First-principles data

Sc13WSi14 [C2] was studied in MS-B86bl, where its near-Fermi-level density of states (DOS, window half-width ≈ 0.4 eV) equals 0.490 states/eV per atom.
Within DFT-r2SCAN, neutral tin on the copper site (Sn(Cu)) (next to 2 Cu, 6 Pd and 4 Sn) in cabriite (Pd2CuSn) (32-atom cell) is found to have a near-Fermi-level density of states (DOS, window half-width ≈ 0.4 eV) of 0.453 states/eV per atom.
Within DFT-r2SCAN, Ba3CaRu2O8Cl [P1] (far pair) is found to have a near-Fermi-level density of states (DOS, window half-width ≈ 0.4 eV) of 0.566 states/eV per atom.
Within DFT-HSE06, Bi substituting for Pt in L12 CrPt3 [Pm-3m] (1 in 24) is found to have a near-Fermi-level density of states (DOS, window half-width ≈ 0.4 eV) of 0.586 states/eV per atom, a spin polarization ratio near the Fermi energy of 21.92 % and a max. atomic spin moment m_s of 3.465 μB.
Within DFT-r2SCAN, an antimony dopant on a germanium site (Sb(Ge)) (site 2 of 8) in Co3Ni5Ge8 [Pm] (1 in 16) is found to have a near-Fermi-level density of states (DOS, window half-width ≈ 0.4 eV) of 0.354 states/eV per atom.
CaNi2In2 [P-1] was studied in DFT-r2SCAN, where its near-Fermi-level density of states (DOS, window half-width ≈ 0.4 eV) equals 0.628 states/eV per atom, its G_Hill equals 26.91 GPa, its Young's modulus (Voigt–Reuss–Hill average) equals 71.68 GPa, its Hill-averaged Poisson ratio equals 0.332, its longitudinal acoustic velocity (polycrystalline average) equals 4.082 km/s and its transverse elastic wave velocity in the polycrystal equals 2.049 km/s.
NbWSSe3 [Pmn2_1] was studied in OFR2, where its near-Fermi-level density of states (DOS, window half-width ≈ 0.4 eV) equals 0.426 states/eV per atom.
A neutral La vacancy in LaTa2Ir2 [I4/mmm] (25-atom cell) was studied in r²SCAN+SOC, where its near-Fermi-level density of states (DOS, window half-width ≈ 0.4 eV) equals 0.615 states/eV per atom.
Within DFT-HSE06, a neutral scandium vacancy (V(Sc)) (14-fold site) in Sc3Cu [Immm] (36-atom cell) is found to have a near-Fermi-level density of states (DOS, window half-width ≈ 0.4 eV) of 0.829 states/eV per atom.
Ag2AlTeSe4 [P1] was studied in DFT-r2SCAN, where its near-Fermi-level density of states (DOS, window half-width ≈ 0.4 eV) equals 0.351 states/eV per atom.
Within MGGAC, Y3PbC [Pm-3m] is found to have a near-Fermi-level density of states (DOS, window half-width ≈ 0.4 eV) of 0.431 states/eV per atom.
Within DFT-PBEsol, a neutral Ba vacancy in Ba3MgLa3Se8 [R-3m] (30-atom cell) is found to have a near-Fermi-level density of states (DOS, window half-width ≈ 0.4 eV) of 0.009 states/eV per atom.
Within DFT-PBEsol, a silicon dopant on a germanium site (Si(Ge)) in BaPd3Ge [Imma] (1 in 6) is found to have a near-Fermi-level density of states (DOS, window half-width ≈ 0.4 eV) of 0.411 states/eV per atom.
A neutral S vacancy (6-fold site) in La6YS8 [I4/mmm] (30-atom cell) was studied in TM, where its near-Fermi-level density of states (DOS, window half-width ≈ 0.4 eV) equals 0.451 states/eV per atom.
Within DFT-HSE06, a tungsten dopant on a niobium site (W(Nb)) (site 1 of 2) in NbMo3N4 [P3m1] (16.7% W) (remark: doubtful: the cell isn't fully relaxed) is found to have a near-Fermi-level density of states (DOS, window half-width ≈ 0.4 eV) of 0.280 states/eV per atom.
A titanium dopant on a zirconium site (Ti(Zr)) in ordered Hf0.5Zr0.5As0.5P0.5 [P6_3mc] (1 in 8) was studied in DFT-HSE06, where its near-Fermi-level density of states (DOS, window half-width ≈ 0.4 eV) equals 0.220 states/eV per atom.
Within DFT-HSE06, a neutral As vacancy (next to 3 Rh and 6 Zr) in ZrRhAs [P31m] (27-atom cell) (remark: doubtful: the average over energy may be far from the value at the Fermi level itself, and can even change the other way) is found to have a near-Fermi-level density of states (DOS, window half-width ≈ 0.4 eV) of 0.425 states/eV per atom.
Within rMS-RPBEl, Ni3Sn [Pmmn] is found to have a near-Fermi-level density of states (DOS, window half-width ≈ 0.4 eV) of 0.898 states/eV per atom.
Within HISS, Ta7VC8 [P-1] is found to have a near-Fermi-level density of states (DOS, window half-width ≈ 0.4 eV) of 0.260 states/eV per atom.
Within optB88-vdW, a neutral selenium vacancy (V(Se)) (site 8 of 8) in Ta3WSe8 [Cm] (36-atom cell) is found to have a near-Fermi-level density of states (DOS, window half-width ≈ 0.4 eV) of 0.361 states/eV per atom.
A germanium dopant on a tin site (Ge(Sn)) in Sr2Pt4Ga3Sn [P-4m2] (1 in 4) was studied in DFT-HSE06, where its near-Fermi-level density of states (DOS, window half-width ≈ 0.4 eV) equals 0.396 states/eV per atom.
A mercury dopant on an aluminum site (Hg(Al)) (site 3 of 3) in Co2NiAl5 [R-3m] (20% Hg) was studied in DFT-PBEsol, where its near-Fermi-level density of states (DOS, window half-width ≈ 0.4 eV) equals 0.821 states/eV per atom, its spin polarization ratio near the Fermi energy equals -45.65 %, its total spin moment m_s of the cell equals 3.13 μB and its max. atomic spin moment m_s equals 1.302 μB.
Zr2InGa2 [P4/mbm] was studied in DFT-HSE06, where its near-Fermi-level density of states (DOS, window half-width ≈ 0.4 eV) equals 0.357 states/eV per atom, its G_Hill equals 75.77 GPa, its Young's modulus (Voigt–Reuss–Hill average) equals 186.3 GPa, its C11 equals 189.9 GPa, its C12 equals 82.63 GPa and its C13 equals 76.56 GPa.
HfNiAuAl [P-3m1] was studied in r²SCAN+SOC, where its near-Fermi-level density of states (DOS, window half-width ≈ 0.4 eV) equals 0.411 states/eV per atom.